{"compound": "Mn replacing Al at the Σ7 (321) symmetric tilt boundary about [-111] in CsCl-type RuAl", "system": "1.00 nm² per solute atom", "method": "r2SCAN", "remark": "not checked against measurements", "E_seg at the most stable segregation site, relative to a substitutional site in bulk RuAl (negative if bound) [eV]": -0.04}
{"compound": "Ti on the Ru site at the coincidence interface between RuAl(110) and Si-terminated 3C-SiC(111)", "system": "solute at the most open of the Ru sites, 1.64 nm² of interface per solute, matching 13:20 surface unit cells, rotated 16.1°, SiC at 0.8% and -1.3% strain", "method": "r2SCAN", "remark": "not checked against measurements; an idealized interface, with no sites tried inside the SiC; the host has moments that may be an artifact", "solute binding energy relative to a substitutional site in bulk RuAl, negative if bound [eV]": -0.06}
{"compound": "W on the Ru site at the coincidence interface between RuAl(110) and O-terminated α-quartz SiO2(0001)", "system": "1 solute per 1.26 nm², 10:6 surface unit cell match, twist angle 0°, SiO2 strain 1.1% and -1%", "method": "PBEsol", "remark": "not checked against measurements; an idealized interface, with no sites tried inside the SiO2; the partner has distorted; the interface was relaxed in a higher electronic state", "E_seg at the most stable segregation site, relative to a substitutional site in bulk RuAl (negative if bound) [eV]": -2.47}
{"compound": "Ta-for-Al substitution at the CSL interface of RuAl(110) and TiN(111) (Ti-terminated)", "system": "solute at the most open of the Al sites, 1.64 nm² of interface per solute, matching 13:21 surface unit cells, rotated 11.3°, TiN at 1.7% and -1.2% strain", "method": "r2SCAN", "remark": "not checked against measurements; an idealized interface, with no sites tried inside the TiN", "solute binding energy relative to a substitutional site in bulk RuAl, negative if bound [eV]": 0.67}
{"compound": "Ti_Al substitutional defect at the coincidence-site interface of RuAl(110) and Ta-terminated WC-structured TaN(0001)", "system": "solute at the most open of the Al sites, 1.51 nm² of interface per solute, matching 6:10 surface unit cells, rotated 24.7°, TaN at 1.6% and -0.5% strain", "method": "r2SCAN", "remark": "not checked against measurements; an idealized interface, with no sites tried inside the TaN", "solute binding energy relative to a substitutional site in bulk RuAl, negative if bound [eV]": 0.34}